DFT results

When Al₅As₂P₂Sb [No. 44] is calculated with HSE06 hybrid DFT (remark: doubtful: it includes the strain energy of another functional's geometry), the ΔE_mix vs. Imm2 Al₅As₄Sb and Imm2 Al₅P₄Sb is 3.106 meV per atom.